Calculated properties

At the r2SCAN+rVV10 with independent particles and HSE06's gap level, ZnP5S3 (P-1) shows an electronic permittivity by independent particles of 7.58, a spread of the onset of absorption between polarisations of 1.26 eV, a limiting solar efficiency of a film 500 nm thick of 27.7 % and an absorption coefficient at 589 nm of 6.96 per μm.
At the r2SCAN with independent particles and r2SCAN's gap level, Na2HfF6 (P-31m) (gap: own, wavelength: 589, thickness: 500) shows an electronic permittivity by independent particles of 2.13.